First-principles data

tetragonal Al2Ru3W (P4/mmm, no. 123), -1% isotropic strain within the (100) plane by GGA-PBEsol (remark: without LO-TO splitting) → ω_max(Γ) 371 1/cm
MgHgO2 (R-3m), at 4 GPa by GW (G0W0 from PBE) → calculated band gap 2.80 eV
tetragonal CoPt4 (I4/mmm, no. 139) by WC → magnetic moment per atom 0.57 μ_B/atom
orthorhombic SnTaTi2 (Cmcm, no. 63) by r2SCAN meta-GGA (remark: without LO-TO splitting) → ω_max(Γ) 291 1/cm
rhombohedral AgBa2FO2 (R-3m, no. 166) by PET-OMAD-S (machine-learned potential) (remark: without LO-TO splitting) → ω_max(Γ) 542 1/cm
rhombohedral BaGaIrSr (R3m, no. 160) by PET-MAD-S 1.6 (machine-learned potential) → elastic stiffness coefficient c44 1.64 GPa, Poisson's ratio (Voigt–Reuss–Hill average) 0.364, longitudinal sound velocity v_l (polycrystalline) 2.404 km/s, transverse elastic wave velocity in the polycrystal 1.111 km/s, θ_D^el 114.4 K
trigonal Pb5S4Se2Sn (P-3m1, no. 164), -1.2% isotropic strain within the (11-20) plane by SevenNet-l3i5 (machine-learned potential) → mean atomic volume 27.3 Å³ per atom
monoclinic AuCsSe3 (C2/c, no. 15) by GGA-PBEsol → ΔH_f -0.47 eV per atom
rhombohedral O6PbSn2Sr (R3, no. 146), -0.8% [0001] uniaxial strain by SevenNet-0 (machine-learned potential) → mean atomic volume 15.5 Å³ per atom
tetragonal AsNi5Si (P4/mmm, no. 123), -0.5% [001] uniaxial strain by GGA-PBEsol → lowest optical phonon frequency at Γ (imaginary shown as negative) 149.2 1/cm
rhombohedral ordered Sn0.5Ge2.5C (R3m, no. 160), (0001) plane strained biaxially by +1.5%, remaining dimensions unchanged by r2SCAN meta-GGA (remark: without LO-TO splitting) → ω_max(Γ) 861 1/cm
tetragonal CuHf2NZr (P4/mmm, no. 123) by DFT-LDA → DOS near E_F (about ±0.2 eV) 0.470 states/eV per atom
RbInC2O6 (R-3) by r2SCAN meta-GGA → ΔH_f -1.76 eV per atom
cubic AlV3 (Pm-3n, no. 223), +1.5% [110] uniaxial strain by MACE-MPA-0 (machine-learned potential) → E(ε) − E(0) 0.607 meV/atom, uniaxial stress (tension positive) 1.343 GPa
hexagonal ordered Si0.5Ge0.5 (P-6m2, no. 187), (0001) plane strained biaxially by +1%, remaining dimensions unchanged by GFN1-xTB (tight binding) → E(ε) − E(0) 2.590 meV/atom, average of the two in-plane principal stresses (tension taken as positive) 1.735 GPa
Zr4CuAg (P4/mmm), on the lattice of Zr4AuAg by r2SCAN meta-GGA → out-of-plane (c-axis) ρλ product 30.35 10⁻¹⁶ Ω m²